Computed values

Pca2_1 HfO2:Ca with 3.12% Ca on the cation sublattice and 1.56% compensating plus 1.56% uncompensated V_O on the O sublattice, stress-free, one SQS (Hf31CaO62), homogeneous switching, polar layers become spacers and spacers become polar by DFT-r2SCAN (remark: the same calculation in r2SCAN+rVV10 missed its lab check; real films switch at far lower fields) → intrinsic coercive field from the path's steepest slope (forward) 15.2 MV/cm, intrinsic coercive field from the path's steepest slope (backward) 11.6 MV/cm
Y–Gd co-doped polar o-phase Hf0.5Zr0.5O2 (Pca2_1) with Y on 6.25% and Gd on 6.25% of cation sites, compensated by vacancies on 3.12% of O sites, σ = 0, Hf14Zr14Y2Gd2O62 SQS (one configuration), homogeneous P reversal through Pbcm, O anions traversing the metal planes by DFT-PBEsol (remark: the same calculation in r2SCAN+rVV10 missed its lab check; real films switch at far lower fields) → intrinsic coercive field from the path's steepest slope (forward) 22.1 MV/cm, intrinsic coercive field from the path's steepest slope (backward) 26.9 MV/cm
Pca2₁ HfO2 with 6.25% Ti on the cation sites, (001) layer under equibiaxial strain of -1%, one Hf30Ti2O64 special quasi-random cell, domain-wall-free switching with interchange of spacer and polar sublayers by r2SCAN+rVV10 (remark: this method missed its lab check; real films switch at far lower fields) → intrinsic coercive field from the path's steepest slope (forward) 19.0 MV/cm, intrinsic coercive field from the path's steepest slope (backward) 19.0 MV/cm
Pca2₁ HfO2 with 3.12% C on the cation sites, σ = 0, Hf31CO64 SQS (one configuration), homogeneous P reversal through Pbcm, O anions traversing the metal planes by DFT-r2SCAN (remark: the same calculation in r2SCAN+rVV10 missed its lab check; real films switch at far lower fields) → intrinsic coercive field from the path's steepest slope (forward) 22.4 MV/cm, intrinsic coercive field from the path's steepest slope (backward) 31.5 MV/cm
HfO2 (Pca2₁), (011) film, +3% biaxial strain, homogeneous switching via Pbcm with O crossing the cation planes by DFT (LDA) (remark: the same calculation in r2SCAN+rVV10 missed its lab check; real films switch at far lower fields) → intrinsic coercive field from the path's steepest slope (forward) 16.6 MV/cm, intrinsic coercive field from the path's steepest slope (backward) 16.6 MV/cm
polar orthorhombic (Pca21) ZrO2 with Ba on 3.12% of the cation sites and compensating vacancies on 1.56% of the O sites, stress-free, one quasi-random Zr31BaO63 cell, uniform polarization reversal with the polar and spacer layers swapping roles by DFT (LDA) (remark: the same calculation in r2SCAN+rVV10 missed its lab check; real films switch at far lower fields) → intrinsic coercive field from the path's steepest slope (forward) 8.7 MV/cm, intrinsic coercive field from the path's steepest slope (backward) 6.3 MV/cm
polar orthorhombic (Pca21) Hf0.5Zr0.5O2 with Lu on 12.5% of the cation sites and Ta on 12.5% of the cation sites, stress-free, one quasi-random Hf12Zr12Lu4Ta4O64 cell, uniform polarization reversal with the polar and spacer layers swapping roles by r2SCAN+rVV10 (remark: this method missed its lab check; another path to the same state is lower; real films switch at far lower fields) → intrinsic coercive field from the path's steepest slope (forward) 13.4 MV/cm, intrinsic coercive field from the path's steepest slope (backward) 14.0 MV/cm
wurtzite GaN with B on 8.33% of the cation sites, (0001) film at +2% biaxial strain, one quasi-random Ga44B4N48 cell, uniform polarization reversal through the layered hexagonal structure by DFT-PBEsol (remark: the same calculation in r2SCAN+rVV10 missed its lab check; real films switch at far lower fields) → intrinsic coercive field from the path's steepest slope (forward) 35.4 MV/cm, intrinsic coercive field from the path's steepest slope (backward) 35.6 MV/cm
Pca2₁ ZrO2 with 6.25% Ti on the cation sites, (001) film, -1% biaxial strain, Zr30Ti2O64 SQS cell, homogeneous polarization switching via Pbcm with O crossing the cation planes by r2SCAN+rVV10 (remark: this method missed its lab check; real films switch at far lower fields) → intrinsic coercive field from the path's steepest slope (forward) 12.7 MV/cm, intrinsic coercive field from the path's steepest slope (backward) 12.8 MV/cm
HfO2:Mg (Pca2₁, 3.12% cation-site substitution, 1.56% of O sites vacant for charge balance), (111) film, +2% biaxial strain, Hf31MgO63 SQS cell, homogeneous polarization switching via Pbcm with O crossing the cation planes by DFT-PBEsol (remark: the same calculation in r2SCAN+rVV10 missed its lab check; real films switch at far lower fields) → intrinsic coercive field from the path's steepest slope (forward) 19.2 MV/cm, intrinsic coercive field from the path's steepest slope (backward) 18.1 MV/cm
ZrO2 in the polar orthorhombic Pca2_1 structure with Ge replacing 6.25% of the cations, the dopants filling adjacent (001) cation planes of the polar phase in turn, zero stress, Zr30Ge2O64 supercell, homogeneous switching via Pbcm with O atoms crossing the cation planes by DFT (LDA) (remark: the same calculation in r2SCAN+rVV10 missed its lab check; real films switch at far lower fields) → intrinsic coercive field from the path's steepest slope (forward) 15.5 MV/cm, intrinsic coercive field from the path's steepest slope (backward) 15.4 MV/cm
wurtzite AlN, (0001) film at +1% biaxial strain, uniform polarization reversal through the layered hexagonal structure by r2SCAN+rVV10 (remark: this method missed its lab check; real films switch at far lower fields) → intrinsic coercive field from the path's steepest slope (forward) 35.4 MV/cm, intrinsic coercive field from the path's steepest slope (backward) 35.5 MV/cm